Ge1 Hf1 S1 (I4/mmm, tetragonal) was studied in HSE, where its theoretical band-gap energy equals 0.00 eV.
Al1 Be1 Fe1 V1 (F-43m, cubic) was studied in r²SCAN, where its theoretical band-gap energy equals 0.46 eV.
Rb3TcH8 (I-42m) was studied in HSE, where its theoretical band-gap energy equals 3.49 eV.
Within r²SCAN+U, Cl6 Na1 Np1 Rb1 (P-31c, trigonal) is found to have a theoretical band-gap energy of 2.50 eV.
Bi1 In1 Ni1 (F-43m, cubic) was studied in r²SCAN, where its theoretical band-gap energy equals 0.00 eV.
Within HSE, Cs2 O2 Pt1 (I4/mmm, tetragonal) is found to have a theoretical band-gap energy of 2.94 eV.
YSc2RhPd2Sn3 (Amm2) was studied in HSE, where its theoretical band-gap energy equals 0.00 eV.
Cd2 Fe1 Ge1 O4 (P1, triclinic) was studied in HSE, where its theoretical band-gap energy equals 1.66 eV.
Ba1 La2 O7 W1 (P2$_1$/c, monoclinic) was studied in r²SCAN, where its theoretical band-gap energy equals 3.43 eV.
Within HSE, H2 Mn1 Np1 O6 (P-1, triclinic) is found to have a theoretical band-gap energy of 2.10 eV.
As1 La3 Te6 (Cmc2$_1$, orthorhombic) was studied in HSE, where its theoretical band-gap energy equals 1.08 eV.
Within HSE, RbMg(SO4)2 (P-3) is found to have a theoretical band-gap energy of 0.00 eV.
Within r²SCAN+rVV10, Ir2 Ni1 Se5 (Cmcm, orthorhombic) is found to have a theoretical band-gap energy of 0.00 eV.
PbAl2Se2S2 (Cccm) was studied in r²SCAN+rVV10, where its theoretical band-gap energy equals 2.65 eV.
Within HSE, Na3 Ni2 O6 Ru1 (C2/m, monoclinic) is found to have a theoretical band-gap energy of 1.85 eV.
Co1 Li4 O4 (P-1, triclinic) was studied in HSE, where its theoretical band-gap energy equals 3.02 eV.